Calculated properties

A 2D sheet of In<sub>3</sub>Se<sub>2</sub>S (Cm) (1 monolayer) was studied in DFT (LDA) (remark: doubtful), where its ionisation energy equals 6.0 eV.
A neutral vacancy on the oxygen sublattice in PbSb2O6-type SrSb<sub>2</sub>O<sub>6</sub> (27-atom supercell) was studied in DFT-PBEsol, where its largest host-atom relaxation distance equals 0.174 Å.